Computed values

hybrid DFT (HSE06) predicts that Al6CuIr (P4/mmm) has a density of states within about 0.2 eV of the Fermi level of 0.317 states/eV per atom.
mBEEF gives Cu4Sn (I4/m) (+1.6% biaxial strain in the (001) plane, other dimensions held) a density of states within about 0.2 eV of the Fermi level of 0.247 states/eV per atom, an energy relative to the unstrained cell of 1.362 meV/atom and a mean in-plane stress, positive in tension of 4.076 GPa.
PBEsol+SOC gives AlCaNi4 (F-43m) a density of states within about 0.2 eV of the Fermi level of 0.768 states/eV per atom.
mBEEF gives CTa2 (R-3m) (lattice parameters set to Zr2C values) a density of states within about 0.2 eV of the Fermi level of 0.449 states/eV per atom and a mean Fermi velocity of 3.209 10⁵ m/s.